Relaxed structures from a DFT study of Hf on Ga's site in GaP (F-43m)

They can include metastable forms and reference structures, such as a clean host or a free molecule. Learned potentials proposed many of the starting structures, and made any amorphous part.

A periodic cell (Ga127HfP128, charge +1), relaxed in HSE06:
256
Lattice="-10.9302 10.9302 10.9302 10.9302 -10.9302 10.9302 10.9302 10.9302 -10.9302" pbc="T T T"
Ga 10.906 8.153 -8.153
Ga 8.153 10.907 -8.153
P 6.829 6.829 -6.829
P 12.301 6.814 -6.813
P 9.561 9.561 -6.818
P 6.813 12.301 -6.813
Ga 5.462 5.462 -5.462
Ga 10.925 5.452 -5.452
Ga 8.189 8.189 -5.453
Ga 5.452 10.925 -5.452
P 6.833 4.099 -4.099
P 12.296 4.093 -4.093
P 4.099 6.833 -4.099
P 9.563 6.829 -4.095
P 6.828 9.563 -4.094
P 4.093 12.297 -4.094
Ga 5.473 2.732 -2.732
Ga 10.929 2.729 -2.729
Ga 16.383 2.741 -2.741
Ga 2.732 5.474 -2.732
Ga 8.197 5.463 -2.729
Ga 13.659 5.467 -2.732
Ga 5.463 8.197 -2.729
Ga 10.928 8.197 -2.729
Ga 2.729 10.929 -2.729
Ga 8.196 10.929 -2.729
Ga 5.467 13.659 -2.732
Ga 2.74 16.384 -2.741
P 1.439 1.44 -1.44
P 6.835 1.367 -1.367
P 12.296 1.365 -1.365
P 17.748 1.369 -1.369
P 4.116 4.117 -1.371
P 9.564 4.098 -1.365
P 15.025 4.101 -1.366
P 1.367 6.836 -1.367
P 6.836 6.837 -1.366
P 12.295 6.832 -1.366
P 4.098 9.565 -1.365
P 9.565 9.565 -1.365
P 1.365 12.296 -1.365
P 6.832 12.296 -1.366
P 4.101 15.025 -1.366
P 1.369 17.748 -1.369
Hf -0.001 0 0
Ga 5.478 0 0
Ga 10.93 0 0
Ga 16.382 0 0
Ga 8.201 2.734 0.002
Ga 13.659 2.734 -0.001
Ga 2.777 2.777 0.024
Ga 0 5.478 0
Ga 5.478 5.478 0.005
Ga 10.93 5.465 0
Ga 2.734 8.201 0.002
Ga 8.201 8.201 0.001
Ga 0 10.93 0
Ga 5.465 10.931 0
Ga 2.733 13.659 -0.001
Ga 0 16.382 0
P 1.439 -1.44 1.439
P 6.835 -1.366 1.367
P 12.295 -1.365 1.365
P 17.748 -1.369 1.37
P -1.441 1.44 1.44
P 4.112 1.369 1.37
P 9.564 1.366 1.365
P 15.025 1.367 1.367
P 1.369 4.112 1.369
P 6.835 4.102 1.367
P 12.296 4.099 1.366
P -1.367 6.835 1.367
P 4.101 6.836 1.367
P 9.565 6.832 1.366
P 1.365 9.564 1.365
P 6.832 9.565 1.366
P -1.366 12.296 1.365
P 4.098 12.296 1.365
P 1.366 15.025 1.367
P -1.37 17.748 1.369
Ga 5.473 -2.732 2.732
Ga 10.928 -2.729 2.73
Ga 16.383 -2.741 2.741
Ga 8.201 0.002 2.734
Ga 13.659 -0.002 2.734
Ga 5.477 2.741 2.741
Ga 10.931 2.73 2.73
Ga 16.387 2.732 2.732
Ga -2.732 5.473 2.732
Ga 2.74 5.477 2.741
Ga 8.201 5.467 2.733
Ga 13.663 5.463 2.729
Ga 0.001 8.201 2.734
Ga 5.467 8.202 2.733
Ga 10.932 8.197 2.729
Ga -2.73 10.929 2.73
Ga 2.729 10.932 2.73
Ga 8.196 10.932 2.729
Ga -0.002 13.659 2.734
Ga 5.463 13.663 2.729
Ga -2.741 16.383 2.741
Ga 2.732 16.387 2.732
Ga 2.776 0.023 2.777
Ga 0.023 2.777 2.777
P 6.833 -4.099 4.099
P 12.296 -4.093 4.094
P 4.116 -1.371 4.116
P 9.564 -1.365 4.098
P 15.025 -1.367 4.102
P 1.369 1.369 4.112
P 6.835 1.367 4.102
P 12.296 1.365 4.099
P -1.371 4.117 4.117
P 4.101 4.101 4.101
P 9.564 4.094 4.094
P 15.027 4.099 4.099
P -4.099 6.833 4.099
P 1.367 6.836 4.102
P 6.831 6.831 4.098
P 12.297 6.829 4.095
P -1.366 9.564 4.098
P 4.093 9.564 4.094
P 9.563 9.564 4.095
P -4.094 12.296 4.094
P 1.365 12.296 4.098
P 6.828 12.297 4.095
P -1.367 15.025 4.102
P 4.099 15.028 4.099
Ga 5.462 -5.462 5.462
Ga 10.925 -5.452 5.453
Ga 2.732 -2.732 5.474
Ga 8.197 -2.729 5.463
Ga 13.659 -2.733 5.467
Ga 0 0 5.478
Ga 5.477 0.005 5.478
Ga 10.93 0 5.465
Ga -2.733 2.732 5.474
Ga 2.74 2.741 5.477
Ga 8.201 2.733 5.467
Ga 13.663 2.729 5.463
Ga -5.463 5.463 5.463
Ga 0.005 5.478 5.478
Ga 5.468 5.468 5.468
Ga 10.935 5.453 5.453
Ga -2.729 8.197 5.463
Ga 2.732 8.201 5.467
Ga 8.198 8.198 5.457
Ga -5.453 10.925 5.453
Ga 0 10.93 5.465
Ga 5.452 10.936 5.453
Ga -2.733 13.659 5.467
Ga 2.729 13.663 5.463
P 6.829 -6.829 6.829
P 12.301 -6.813 6.814
P 4.099 -4.099 6.833
P 9.563 -4.095 6.829
P 1.366 -1.367 6.836
P 6.836 -1.366 6.837
P 12.295 -1.365 6.832
P -1.367 1.366 6.835
P 4.101 1.367 6.835
P 9.565 1.366 6.832
P -4.1 4.099 6.833
P 1.366 4.101 6.835
P 6.831 4.097 6.831
P 12.297 4.095 6.829
P -6.83 6.829 6.829
P -1.367 6.836 6.837
P 4.097 6.831 6.831
P 9.559 6.814 6.814
P -4.095 9.564 6.829
P 1.365 9.565 6.832
P 6.813 9.559 6.814
P -6.814 12.301 6.814
P -1.366 12.295 6.832
P 4.095 12.297 6.829
Ga 10.906 -8.153 8.153
Ga 8.189 -5.453 8.19
Ga 5.463 -2.729 8.198
Ga 10.928 -2.729 8.197
Ga 2.733 0.002 8.201
Ga 8.2 0.001 8.201
Ga 0.001 2.734 8.201
Ga 5.466 2.733 8.201
Ga 10.932 2.729 8.197
Ga -2.729 5.463 8.198
Ga 2.732 5.467 8.201
Ga 8.198 5.457 8.198
Ga -5.453 8.19 8.19
Ga 0.001 8.201 8.201
Ga 5.456 8.198 8.198
Ga 10.954 8.153 8.153
Ga -8.154 10.907 8.154
Ga -2.729 10.929 8.197
Ga 2.729 10.932 8.197
Ga 8.153 10.954 8.153
P 9.49 9.49 9.49
P 9.561 -6.818 9.561
P 6.829 -4.095 9.564
P 4.098 -1.365 9.565
P 9.565 -1.366 9.565
P 1.365 1.365 9.565
P 6.832 1.366 9.565
P -1.366 4.098 9.565
P 4.093 4.093 9.564
P 9.563 4.095 9.564
P -4.095 6.829 9.564
P 1.365 6.832 9.565
P 6.813 6.813 9.559
P -6.818 9.561 9.561
P -1.366 9.565 9.565
P 4.094 9.563 9.564
Ga 8.153 -8.153 10.906
Ga 5.452 -5.453 10.925
Ga 2.729 -2.729 10.929
Ga 8.196 -2.73 10.929
Ga 0 0 10.931
Ga 5.465 0 10.93
Ga -2.73 2.73 10.929
Ga 2.729 2.729 10.932
Ga 8.196 2.729 10.932
Ga -5.453 5.453 10.925
Ga -0.001 5.465 10.93
Ga 5.452 5.452 10.936
Ga -8.153 8.153 10.907
Ga -2.73 8.197 10.929
Ga 2.729 8.197 10.932
Ga 8.152 8.153 10.954
P 6.814 -6.814 12.302
P 4.094 -4.094 12.297
P 1.365 -1.365 12.296
P 6.832 -1.366 12.296
P -1.366 1.366 12.296
P 4.098 1.365 12.296
P -4.094 4.094 12.297
P 1.365 4.098 12.296
P 6.828 4.094 12.297
P -6.814 6.814 12.302
P -1.366 6.832 12.296
P 4.094 6.829 12.297
Ga 5.467 -2.733 13.659
Ga 2.733 -0.002 13.659
Ga -0.002 2.734 13.66
Ga 5.463 2.729 13.663
Ga -2.733 5.467 13.659
Ga 2.729 5.463 13.663
P 4.101 -1.367 15.025
P 1.366 1.367 15.025
P -1.367 4.102 15.025
P 4.099 4.099 15.028
Ga 2.74 -2.74 16.384
Ga 0 0 16.382
Ga -2.741 2.741 16.383
Ga 2.732 2.732 16.387
P 1.369 -1.369 17.748
P -1.37 1.369 17.748

A periodic cell (Ga127HfP128, net moment 1 μB), relaxed in HSE06:
256
Lattice="-10.9302 10.9302 10.9302 10.9302 -10.9302 10.9302 10.9302 10.9302 -10.9302" pbc="T T T"
Ga 10.933 8.164 -8.151
Ga 8.163 10.933 -8.15
P 6.832 6.833 -6.83
P 12.301 6.807 -6.797
P 9.56 9.561 -6.816
P 6.806 12.302 -6.797
Ga 5.466 5.466 -5.466
Ga 8.195 8.195 -5.455
Ga 10.929 5.449 -5.444
Ga 5.449 10.929 -5.444
P 6.833 4.1 -4.1
P 12.298 4.088 -4.087
P 4.099 6.833 -4.1
P 9.563 6.828 -4.092
P 6.828 9.563 -4.092
P 4.088 12.298 -4.087
Ga 10.929 2.725 -2.726
Ga 8.197 5.463 -2.729
Ga 13.664 5.462 -2.728
Ga 5.463 8.197 -2.729
Ga 10.93 8.196 -2.729
Ga 2.725 10.93 -2.726
Ga 8.195 10.93 -2.729
Ga 5.461 13.664 -2.728
P 12.299 1.363 -1.364
P 4.109 4.11 -1.37
P 9.563 4.095 -1.364
P 15.031 4.096 -1.365
P 6.834 6.834 -1.365
P 12.297 6.829 -1.364
P 4.095 9.563 -1.364
P 9.564 9.564 -1.365
P 1.362 12.299 -1.364
P 6.829 12.297 -1.364
P 4.096 15.031 -1.365
Hf 0 0 0
Ga 5.463 0 0
Ga 10.93 0 0
Ga 16.397 0 0
Ga 8.195 2.73 0
Ga 13.665 2.73 0
Ga 2.755 2.755 0.009
Ga 0 5.463 0
Ga 5.47 5.471 0.001
Ga 10.93 5.462 0
Ga 2.73 8.195 0
Ga 8.199 8.199 0.001
Ga 0 10.93 0
Ga 5.462 10.93 0
Ga 2.73 13.665 0
Ga 0 16.398 0
P 6.829 -1.365 1.368
P 12.298 -1.362 1.364
P 17.762 -1.363 1.372
P 4.098 1.363 1.372
P 9.562 1.363 1.364
P 15.032 1.365 1.368
P 1.362 4.098 1.372
P 6.829 4.096 1.365
P 12.297 4.095 1.364
P -1.365 6.829 1.368
P 4.096 6.829 1.365
P 9.563 6.829 1.365
P 1.362 9.562 1.364
P 6.829 9.564 1.365
P -1.363 12.299 1.364
P 4.095 12.298 1.364
P 1.365 15.032 1.368
P -1.363 17.763 1.372
P 1.438 -1.438 1.457
P -1.438 1.438 1.457
Ga 5.467 -2.731 2.737
Ga 10.929 -2.725 2.726
Ga 16.395 -2.731 2.735
Ga 8.196 0 2.734
Ga 13.664 0 2.734
Ga 5.465 2.731 2.735
Ga 10.931 2.725 2.726
Ga 16.393 2.731 2.737
Ga -2.732 5.467 2.737
Ga 2.731 5.465 2.735
Ga 8.197 5.462 2.728
Ga 13.663 5.463 2.729
Ga 0 8.196 2.734
Ga 5.461 8.197 2.728
Ga 10.93 8.196 2.729
Ga -2.725 10.93 2.726
Ga 2.725 10.931 2.726
Ga 8.195 10.931 2.729
Ga 0 13.664 2.734
Ga 5.463 13.664 2.729
Ga -2.731 16.396 2.735
Ga 2.731 16.394 2.737
Ga 2.767 -0.002 2.78
Ga -0.003 2.767 2.779
P 6.833 -4.1 4.1
P 12.298 -4.088 4.087
P 4.124 -1.371 4.133
P 9.563 -1.365 4.098
P 15.029 -1.365 4.102
P 1.369 1.37 4.114
P 6.832 1.366 4.102
P 12.297 1.365 4.098
P -1.371 4.124 4.133
P 4.097 4.098 4.101
P 9.562 4.088 4.087
P 15.027 4.1 4.1
P -4.1 6.833 4.1
P 1.365 6.832 4.102
P 6.827 6.827 4.091
P 12.297 6.828 4.092
P -1.365 9.564 4.098
P 4.088 9.563 4.087
P 9.563 9.563 4.092
P -4.088 12.298 4.087
P 1.365 12.297 4.098
P 6.828 12.298 4.092
P -1.366 15.029 4.102
P 4.099 15.028 4.1
Ga 10.932 5.449 5.445
Ga 5.448 10.932 5.445
Ga 5.466 -5.466 5.466
Ga 2.736 -2.736 5.48
Ga 8.199 -2.732 5.466
Ga 13.662 -2.731 5.465
Ga 0 0 5.475
Ga 5.481 0.002 5.486
Ga 10.93 0 5.465
Ga -2.736 2.736 5.48
Ga 2.735 2.735 5.475
Ga 8.199 2.732 5.465
Ga 13.662 2.732 5.466
Ga -5.466 5.466 5.466
Ga 0.001 5.482 5.486
Ga 5.464 5.464 5.464
Ga -2.732 8.199 5.466
Ga 2.731 8.199 5.465
Ga 8.194 8.194 5.45
Ga 0 10.93 5.465
Ga -2.732 13.662 5.465
Ga 2.731 13.662 5.466
P 4.103 -4.103 6.84
P 9.565 -4.098 6.828
P 1.367 -1.367 6.838
P 6.842 -1.368 6.843
P 12.295 -1.367 6.832
P -1.367 1.367 6.838
P 4.102 1.367 6.838
P 9.565 1.367 6.832
P -4.103 4.103 6.84
P 1.367 4.103 6.838
P 6.831 4.097 6.83
P 12.296 4.099 6.828
P -1.368 6.842 6.843
P 4.097 6.831 6.83
P 9.559 6.807 6.797
P -4.099 9.565 6.828
P 1.366 9.565 6.832
P 6.806 9.559 6.797
P -1.367 12.295 6.832
P 4.098 12.296 6.828
Ga 8.199 -5.465 8.195
Ga 13.661 -5.463 8.193
Ga 5.469 -2.734 8.202
Ga 10.93 -2.734 8.197
Ga 2.734 0 8.201
Ga 8.205 0.001 8.204
Ga 0 2.735 8.202
Ga 5.467 2.733 8.201
Ga 10.93 2.734 8.197
Ga -2.734 5.469 8.202
Ga 2.733 5.468 8.201
Ga 8.199 5.464 8.193
Ga 13.661 5.466 8.195
Ga -5.466 8.199 8.195
Ga 0 8.205 8.204
Ga 5.463 8.199 8.193
Ga 10.927 8.164 8.151
Ga -2.734 10.93 8.197
Ga 2.734 10.931 8.197
Ga 8.163 10.928 8.15
Ga -5.463 13.662 8.193
Ga 5.465 13.661 8.195
P 9.492 9.493 9.474
P 9.567 -6.832 9.559
P 6.834 -4.101 9.565
P 12.295 -4.101 9.563
P 4.101 -1.367 9.566
P 9.568 -1.368 9.567
P 1.366 1.366 9.566
P 6.835 1.367 9.566
P -1.367 4.101 9.566
P 4.096 4.096 9.565
P 9.565 4.102 9.563
P -4.101 6.834 9.565
P 1.367 6.835 9.566
P 6.82 6.821 9.56
P 12.293 6.832 9.559
P -6.833 9.568 9.559
P -1.369 9.568 9.567
P 4.101 9.565 9.563
P -4.102 12.295 9.563
P 6.832 12.293 9.559
Ga 8.175 -8.176 10.922
Ga 5.459 -5.46 10.93
Ga 2.731 -2.731 10.93
Ga 8.2 -2.735 10.931
Ga 0 0 10.93
Ga 5.468 0 10.93
Ga -2.732 2.731 10.93
Ga 2.731 2.731 10.931
Ga 8.2 2.735 10.93
Ga -5.46 5.46 10.93
Ga 0 5.468 10.93
Ga 5.459 5.46 10.931
Ga -8.176 8.176 10.922
Ga -2.735 8.2 10.931
Ga 2.735 8.2 10.93
Ga 8.175 8.176 10.939
P 6.82 -6.821 12.3
P 4.096 -4.096 12.295
P 1.366 -1.366 12.295
P 6.835 -1.367 12.295
P -1.366 1.366 12.295
P 4.101 1.367 12.295
P -4.097 4.096 12.295
P 1.366 4.101 12.295
P 6.834 4.101 12.296
P -6.821 6.821 12.3
P -1.367 6.835 12.295
P 4.101 6.834 12.296
Ga 5.467 -2.733 13.659
Ga 2.734 0 13.659
Ga -0.001 2.735 13.659
Ga 5.469 2.734 13.658
Ga -2.733 5.468 13.659
Ga 2.733 5.469 13.658
P 4.102 -1.367 15.022
P 1.367 1.367 15.022
P -1.368 4.103 15.022
P 4.103 4.103 15.021
Ga 2.735 -2.735 16.386
Ga 0 0 16.386
Ga 5.481 -0.001 16.375
Ga -2.735 2.735 16.386
Ga 2.736 2.736 16.381
Ga -0.002 5.482 16.375
P 1.369 -1.37 17.746
P -1.37 1.37 17.746
P 4.124 1.371 17.727
P 1.371 4.124 17.727
P 4.097 -4.098 17.76
P -4.098 4.098 17.76
Ga 2.767 0.003 19.081
Ga 0.003 2.767 19.081
P 1.438 1.438 20.404

A periodic cell (Ga127HfP128, charge -1, net moment 2 μB), relaxed in HSE06:
256
Lattice="-10.9302 10.9302 10.9302 10.9302 -10.9302 10.9302 10.9302 10.9302 -10.9302" pbc="T T T"
P 6.842 6.842 -6.832
P 12.295 6.833 -6.832
P 9.567 9.567 -6.834
P 6.832 12.295 -6.832
Ga 5.48 5.48 -5.468
Ga 10.93 5.465 -5.465
Ga 8.204 8.205 -5.466
Ga 5.465 10.93 -5.465
P 6.831 4.1 -4.099
P 4.099 6.831 -4.099
P 9.565 6.833 -4.099
P 6.832 9.565 -4.099
Ga 16.391 2.737 -2.729
Ga 8.197 5.463 -2.736
Ga 13.66 5.468 -2.732
Ga 5.463 8.197 -2.736
Ga 10.929 8.198 -2.73
Ga 8.198 10.929 -2.73
Ga 5.467 13.66 -2.732
Ga 2.737 16.392 -2.729
P 1.367 1.367 -1.368
P 6.831 1.366 -1.366
P 4.097 4.097 -1.369
P 9.563 4.088 -1.378
P 15.024 4.102 -1.363
P 1.366 6.831 -1.366
P 6.828 6.828 -1.371
P 12.296 6.831 -1.367
P 4.088 9.564 -1.378
P 9.564 9.564 -1.364
P 6.83 12.296 -1.367
P 4.102 15.024 -1.363
P 17.734 1.37 -1.34
P 1.37 17.735 -1.34
Ga 5.48 -0.002 0.015
Ga 10.93 0 0
Ga 16.38 0.002 0.015
Ga 2.728 2.728 -0.005
Ga 8.197 2.73 -0.003
Ga 13.66 2.733 0.002
Ga -0.002 5.48 0.015
Ga 5.461 5.462 -0.004
Ga 10.928 5.45 -0.015
Ga 2.73 8.197 -0.003
Ga 8.193 8.193 -0.004
Ga 0 10.93 0
Ga 5.45 10.928 -0.015
Ga 2.733 13.66 0.002
Ga 0.002 16.38 0.015
P 9.56 6.804 1.339
P 6.804 9.56 1.339
P 6.842 -1.367 1.377
P 12.295 -1.367 1.367
P 17.761 -1.366 1.366
P 4.099 1.366 1.366
P 9.565 1.367 1.367
P 15.018 1.367 1.377
P 1.366 4.1 1.366
P 6.828 4.094 1.363
P 12.296 4.099 1.365
P -1.367 6.842 1.377
P 4.094 6.828 1.363
P 1.367 9.565 1.367
P -1.367 12.295 1.367
P 4.099 12.296 1.365
P 1.366 15.018 1.377
P -1.366 17.761 1.366
Ga 5.467 -2.733 2.735
Ga 16.397 -2.73 2.732
Ga 2.732 -0.001 2.729
Ga 8.204 0 2.739
Ga 13.656 0 2.739
Ga 19.128 0.001 2.729
Ga -0.001 2.732 2.729
Ga 5.463 2.73 2.732
Ga 10.929 2.736 2.733
Ga 16.393 2.733 2.735
Ga -2.733 5.468 2.735
Ga 2.73 5.463 2.732
Ga 8.193 5.462 2.728
Ga 13.658 5.47 2.737
Ga 0 8.205 2.739
Ga 5.461 8.193 2.728
Ga 10.915 8.172 2.706
Ga 2.736 10.929 2.733
Ga 8.171 10.915 2.706
Ga 0 13.656 2.739
Ga 5.469 13.658 2.737
Ga -2.73 16.398 2.732
Ga 2.733 16.393 2.735
Ga 0.001 19.128 2.729
P 9.492 9.492 4.026
P 6.831 -4.099 4.099
P 4.098 -1.365 4.098
P 9.567 -1.368 4.102
P 15.028 -1.367 4.1
P 1.363 1.363 4.096
P 6.832 1.367 4.1
P 12.293 1.369 4.102
P -1.365 4.098 4.098
P 4.088 4.088 4.098
P 9.564 4.102 4.098
P 15.029 4.099 4.099
P -4.099 6.831 4.099
P 1.367 6.833 4.1
P 6.804 6.805 4.094
P 12.297 6.833 4.098
P -1.369 9.567 4.102
P 4.101 9.564 4.098
P 1.368 12.293 4.102
P 6.833 12.297 4.098
P -1.367 15.028 4.1
P 4.099 15.03 4.099
Ga 8.172 8.172 5.45
Ga 5.45 -5.45 5.467
Ga 2.726 -2.726 5.465
Ga 8.198 -2.736 5.466
Ga 13.662 -2.736 5.464
Ga 0 0 5.465
Ga 5.465 0 5.465
Ga 10.93 0 5.465
Ga -2.726 2.726 5.465
Ga 2.726 2.726 5.465
Ga 8.198 2.736 5.464
Ga 13.662 2.736 5.466
Ga -5.45 5.45 5.467
Ga 0 5.465 5.465
Ga 5.45 5.45 5.463
Ga 10.93 5.473 5.465
Ga -2.736 8.198 5.466
Ga 2.736 8.198 5.464
Ga 0 10.93 5.465
Ga 5.473 10.93 5.465
Ga -2.736 13.662 5.464
Ga 2.736 13.662 5.466
P 6.804 -6.804 6.835
P 12.297 -6.833 6.832
P 4.088 -4.088 6.832
P 9.564 -4.101 6.831
P 1.363 -1.363 6.833
P 6.832 -1.367 6.83
P 12.293 -1.368 6.828
P -1.363 1.363 6.833
P 4.098 1.365 6.832
P 9.567 1.369 6.828
P 15.028 1.367 6.83
P -4.088 4.088 6.832
P 1.365 4.098 6.832
P 6.831 4.099 6.831
P 12.296 4.102 6.831
P -6.805 6.805 6.835
P -1.367 6.833 6.83
P 4.099 6.831 6.831
P 9.563 6.833 6.832
P -4.102 9.564 6.831
P 1.368 9.567 6.828
P 6.833 9.563 6.832
P -6.833 12.297 6.832
P -1.369 12.293 6.828
P 4.101 12.297 6.831
P 1.367 15.028 6.83
Ga 10.915 -8.172 8.223
Ga 8.193 -5.461 8.202
Ga 13.658 -5.47 8.193
Ga 5.463 -2.73 8.198
Ga 10.929 -2.736 8.197
Ga 2.732 0.001 8.201
Ga 8.204 0 8.191
Ga 13.656 0 8.191
Ga 0.001 2.732 8.201
Ga 5.467 2.733 8.195
Ga 10.931 2.736 8.197
Ga -2.73 5.463 8.198
Ga 2.733 5.468 8.195
Ga 8.202 5.47 8.193
Ga -5.462 8.193 8.202
Ga 0 8.205 8.191
Ga 5.469 8.202 8.193
Ga 10.945 8.172 8.223
Ga -8.172 10.915 8.223
Ga -2.736 10.929 8.197
Ga 2.736 10.931 8.197
Ga 8.171 10.945 8.223
Ga -5.47 13.658 8.193
Ga 0 13.656 8.191
P 9.56 -6.804 9.591
P 6.828 -4.094 9.567
P 4.099 -1.366 9.564
P 9.565 -1.367 9.563
P 1.366 1.366 9.566
P 6.842 1.367 9.553
P 12.295 1.367 9.563
P -1.366 4.1 9.564
P 4.102 4.102 9.559
P 9.564 4.099 9.564
P -4.094 6.828 9.567
P 1.366 6.842 9.553
P 6.833 6.833 9.562
P -6.805 9.56 9.591
P -1.367 9.565 9.563
P 4.099 9.564 9.564
P 9.563 9.564 9.562
P 1.367 12.295 9.563
Ga 8.193 -8.193 10.934
Ga 5.461 -5.462 10.933
Ga 2.728 -2.728 10.934
Ga 8.197 -2.73 10.932
Ga 0 0 10.938
Ga 5.48 0.002 10.915
Ga -2.728 2.728 10.934
Ga 2.737 2.737 10.926
Ga 8.2 2.733 10.928
Ga -5.462 5.462 10.933
Ga 0.002 5.48 10.915
Ga 5.468 5.469 10.926
Ga -8.194 8.193 10.934
Ga -2.73 8.197 10.932
Ga 2.733 8.201 10.928
Ga 8.202 8.202 10.925
P 9.564 -9.564 12.294
P 6.828 -6.828 12.301
P 4.097 -4.097 12.298
P 1.366 -1.367 12.298
P 6.831 -1.366 12.296
P -1.367 1.367 12.298
P 4.125 1.37 12.269
P -4.097 4.097 12.298
P 1.37 4.126 12.269
P 6.836 4.102 12.293
P -6.829 6.828 12.301
P -1.366 6.831 12.296
P 4.102 6.836 12.293
P -9.564 9.564 12.294
Ga 2.758 0.015 13.636
Ga 0.015 2.759 13.636
Ga 5.46 -2.728 13.667
Ga 8.194 0.001 13.663
Ga 5.468 2.737 13.658
Ga -2.728 5.461 13.667
Ga 2.737 5.469 13.658
Ga 0.001 8.194 13.663
P 4.097 -1.367 15.028
P 1.438 1.439 14.956
P 6.828 1.366 15.029
P -1.367 4.097 15.028
P 4.126 4.126 15.025
P 1.366 6.829 15.029
Ga 2.758 -2.759 16.41
Hf 0 0 16.395
Ga 5.457 0 16.395
Ga -2.759 2.759 16.41
Ga 2.758 2.759 16.38
Ga 0 5.457 16.395
P 1.438 -1.438 17.834
P -1.439 1.439 17.834
Ga 0 0 21.852
